Q: What does r2SCAN + a Boltzmann size-effect model give for NbPd₂ in Immm ((001) single crystal, transport along [100], fully diffuse surface scattering (p = 0)) (remark: not checked against measurements; its bulk resistivity comes from a calculation that missed its lab check)?
A: The thin-film resistivity at 295 K (5 nm thick) is 12.4 μΩ cm, the thin-film resistivity at 295 K (10 nm thick) is 11.0 μΩ cm and the thin-film resistivity at 295 K (20 nm thick) is 10.2 μΩ cm.

Task: estimate the r2SCAN + a Boltzmann size-effect model result for MgNiGe in Pnma (J ⟂ [001] within the (110) surface plane, single crystal, Fuchs-Sondheimer-type diffuse surfaces with p = 0) (remark: not checked against measurements; its bulk resistivity comes from a calculation that missed its lab check).
Answer: thin-film resistivity at 295 K (5 nm thick) 47.3 μΩ cm, thin-film resistivity at 295 K (10 nm thick) 36.8 μΩ cm and thin-film resistivity at 295 K (20 nm thick) 31.1 μΩ cm